Ga₂Te₃ (#11) by vdW-DF -> cell volume per atom 35 Å³/atom
Mg₂ZnSn₃O₆ (#42) by MACE-MPA-0 (machine-learned potential) -> cell volume per atom 17 Å³/atom